When MnP-type PtGe (Pnma) (+1.5% biaxial strain in the (100) plane, other dimensions held) is calculated with r2SCAN (remark: without LO-TO splitting), the top zone-centre optical mode is 242 cm-1.
When rhombohedral LaAlO3 (R-3c) is calculated with r2SCAN (remark: without LO-TO splitting), the top zone-centre optical mode is 768 cm-1.